Simulation summary

## bare Ru(0001) slab, isopropoxodimethylaluminium adsorbed on a full inhibitor layer of acetic acid (bound by AcOH → C2H3O2* + ½ H2; 7.6 per nm²), 1.57 nm² cell
r2SCAN+rVV10 results
remark: the inhibitors move aside, over an unknown barrier
shortest distance from the molecule's Al to an inhibitor's O: 1.84 Å
height of the precursor Al atom above the topmost heavy atom of the undisturbed layer: 1.8 Å
sum of the Bader net atomic charges over the adsorbed molecule: 0.01 e